{"compound": "N on O's site near the interface of amorphous HfO2 on amorphous In3GaZn2O8", "system": "2.6 Å into the amorphous In3GaZn2O8 from interface 1, at a site bonded to 3 In + 1 Zn", "method": "HSE06", "remark": "one site in one model; a metastable level; the glass itself may hold the carrier; this method missed its lab check", "unrelaxed trap level (0 → -1, initial-state geometry) above the valence band top of amorphous In₃GaZn₂O₈ [eV]": 2.31, "reorganisation energy released in charge state -1 after vertical charge transition from 0 [eV]": 1.03, "unrelaxed trap level (-1 → 0, initial-state geometry) above the valence band top of amorphous In₃GaZn₂O₈ [eV]": 0.35, "reorganisation energy released in charge state 0 after vertical charge transition from -1 [eV]": 0.93, "total mass-weighted displacement, 0/-1 [amu^½ Å]": 3.6}